formula  space group  method  result
VMo6  R-3m  PBEsol  C33 407.2 GPa; C44 142.7 GPa; VRH Poisson's ratio 0.302; polycrystalline longitudinal elastic wave velocity v_l 6.627 km/s; isotropic aggregate V_S 3.530 km/s; θ_D from the mean sound velocity 476.4 K
Ba2Ga3Ge  P6/mmm  PBEsol  C33 75.73 GPa; C44 32.35 GPa; ω_max(Γ) of the simulation cell 224.8 1/cm; ΔH_mix relative to BaGa2 (P6/mmm) and BaGe2 (P6/mmm) -53.48 meV per atom; VRH Poisson's ratio 0.186; polycrystalline longitudinal elastic wave velocity v_l 3.997 km/s
Sc5Sb4S  I4/mmm  PBEsol  C33 182.0 GPa; C44 27.65 GPa; VRH Poisson's ratio 0.267; polycrystalline longitudinal elastic wave velocity v_l 4.932 km/s; isotropic aggregate V_S 2.780 km/s; θ_D from the mean sound velocity 323.6 K
Rb2KRhCl6  P-3m1  PBEsol  C33 22.10 GPa; C44 4.45 GPa; VRH Poisson's ratio 0.222; polycrystalline longitudinal elastic wave velocity v_l 2.554 km/s; isotropic aggregate V_S 1.527 km/s; θ_D from the mean sound velocity 158.5 K
Ba5Ca  P-62m  PBEsol  C33 23.53 GPa; C44 5.61 GPa; VRH Poisson's ratio 0.255; polycrystalline longitudinal elastic wave velocity v_l 2.124 km/s; isotropic aggregate V_S 1.218 km/s; θ_D from the mean sound velocity 106.3 K
Zr6AlO  R-3  PBEsol  C33 208.1 GPa; C44 34.28 GPa; VRH Poisson's ratio 0.342; polycrystalline longitudinal elastic wave velocity v_l 5.157 km/s; isotropic aggregate V_S 2.524 km/s; θ_D from the mean sound velocity 315.4 K
ZrTi3C2Se2  P3m1  PBEsol  C33 330.1 GPa; C44 150.9 GPa; VRH Poisson's ratio 0.208
Ti3Mo3Al2  R32  PBEsol  C33 264.3 GPa; C44 65.79 GPa; VRH Poisson's ratio 0.342; polycrystalline longitudinal elastic wave velocity v_l 6.189 km/s; isotropic aggregate V_S 3.033 km/s; θ_D from the mean sound velocity 407.9 K
Hf2ZrTiN4  P3m1  PBEsol  C33 580.5 GPa; C44 115.0 GPa; VRH Poisson's ratio 0.256; polycrystalline longitudinal elastic wave velocity v_l 6.837 km/s; isotropic aggregate V_S 3.917 km/s; θ_D from the mean sound velocity 582.4 K
CsKTeSe  P3m1  r2SCAN  C33 17.50 GPa; C44 8.45 GPa; VRH Poisson's ratio 0.288; polycrystalline longitudinal elastic wave velocity v_l 2.503 km/s; isotropic aggregate V_S 1.365 km/s; θ_D from the mean sound velocity 127.6 K
SrMgAu2Ge2  P-3m1  PBEsol  C33 86.26 GPa; C44 27.17 GPa; VRH Poisson's ratio 0.288; polycrystalline longitudinal elastic wave velocity v_l 3.704 km/s; isotropic aggregate V_S 2.021 km/s; θ_D from the mean sound velocity 244.5 K
Pd8In  I4/mmm  r2SCAN  C33 208.9 GPa; C44 75.03 GPa; VRH Poisson's ratio 0.376; polycrystalline longitudinal elastic wave velocity v_l 4.534 km/s; isotropic aggregate V_S 2.023 km/s; θ_D from the mean sound velocity 273.5 K
NaLiMnI4  I-4  HSE06  C33 8.60 GPa; C44 3.94 GPa; largest atomic spin magnetic moment 4.641 μ_B; VRH Poisson's ratio 0.330; polycrystalline longitudinal elastic wave velocity v_l 1.740 km/s; isotropic aggregate V_S 0.876 km/s
IrNi2  I4/mmm  PBEsol  C33 314.5 GPa; C44 180.6 GPa; VRH Poisson's ratio 0.300
SrCaRh2Ge2  P4mm  PBEsol  C33 39.09 GPa; C44 33.93 GPa; VRH Poisson's ratio 0.224
NbRuCo  P63/mmc  PBEsol  C33 465.7 GPa; C44 76.38 GPa; VRH Poisson's ratio 0.321; polycrystalline longitudinal elastic wave velocity v_l 6.317 km/s; isotropic aggregate V_S 3.245 km/s; θ_D from the mean sound velocity 455.4 K
Ag2CuSnSe4  I-4  PBEsol  C33 70.16 GPa; C44 18.70 GPa; VRH Poisson's ratio 0.398; polycrystalline longitudinal elastic wave velocity v_l 3.634 km/s; isotropic aggregate V_S 1.496 km/s; θ_D from the mean sound velocity 173.1 K
RbAg3Se2  P-3m1  PBEsol  C33 10.16 GPa; C44 10.50 GPa; VRH Poisson's ratio 0.245; polycrystalline longitudinal elastic wave velocity v_l 2.154 km/s; isotropic aggregate V_S 1.252 km/s; θ_D from the mean sound velocity 133.3 K
Fe7Co  P-6m2  r2SCAN  C33 650.2 GPa; C44 167.8 GPa; VRH Poisson's ratio 0.251; polycrystalline longitudinal elastic wave velocity v_l 7.783 km/s; isotropic aggregate V_S 4.485 km/s; θ_D from the mean sound velocity 691.2 K
Mo2SSe2Te  P-6m2  rVV10  C33 54.77 GPa; C44 13.92 GPa; VRH Poisson's ratio 0.240
Zr2Mo2C3  R3m  PBEsol  C33 379.9 GPa; C44 8.93 GPa; VRH Poisson's ratio 0.417
MgPt4Pd4  I4/mmm  r2SCAN  C33 263.9 GPa; C44 104.8 GPa; VRH Poisson's ratio 0.342; polycrystalline longitudinal elastic wave velocity v_l 4.451 km/s; isotropic aggregate V_S 2.184 km/s; θ_D from the mean sound velocity 295.6 K
Ga2AsBi  I-42d  PBEsol+D3(BJ)  C33 86.36 GPa; C44 40.07 GPa; VRH Poisson's ratio 0.281
GaAl3As3Bi  R3m  r2SCAN  C33 131.6 GPa; C44 35.04 GPa; VRH Poisson's ratio 0.250; polycrystalline longitudinal elastic wave velocity v_l 4.909 km/s; isotropic aggregate V_S 2.835 km/s; θ_D from the mean sound velocity 320.7 K